Compound  Functional  Remark  Result
non-crystalline Ge32Te10Se58 (at.%)  r2SCAN+rVV10  a learned potential made the glass  ρ 4.337 g/cm3; Young's modulus (Y) 16.8 GPa; mean coordination 2.64; mean bond length 2.421 Å; energy of formation -0.167 eV per atom
non-crystalline Si0.59B0.21Al0.2O1.03N0.51  DFT-r2SCAN  a learned potential made the glass  zero-frequency dielectric constant 5.53
non-crystalline (Ta2O5)0.68(La2O3)0.32  r2SCAN with HSE06's shift  a learned potential made the glass  computed Tauc optical gap 4.91 eV; index of refraction at 633 nm 2.056
non-crystalline (Al2O3)0.515(ZrO2)0.485  r2SCAN with HSE06's shift  a learned potential made the glass  computed Tauc optical gap 5.51 eV; index of refraction at 633 nm 1.879
amorphous Hf45Zr35Si20 oxide  r2SCAN+rVV10  a learned potential made the glass  ρ 6.680 g/cm3; Young's modulus (Y) 117 GPa; ⟨CN_cation⟩ 5.92; mean bond length 2.048 Å; energy of formation -3.53 eV per atom
non-crystalline (Ga2O3)0.615(In2O3)0.165(ZnO)0.165(Al2O3)0.055  DFT-r2SCAN  a learned potential made the glass  zero-frequency dielectric constant 11.5
non-crystalline Si0.5Y0.26Ba0.24O1.31N0.21  DFT-r2SCAN  a learned potential made the glass  zero-frequency dielectric constant 11.0
non-crystalline (SnO2)0.355(ZnO)0.323(ZrO2)0.247(Ga2O3)0.075  r2SCAN with HSE06's shift  a learned potential made the glass  index of refraction at 633 nm 2.046